Computed values

| Formula | Symmetry | Theory | Atomic volume [Å3/atom] |
|---|---|---|---|
| MgCdHgS₃ (magnesium cadmium mercury sulfide) | P3m1 | PET-OMat-S (machine-learned potential) | 25.4 |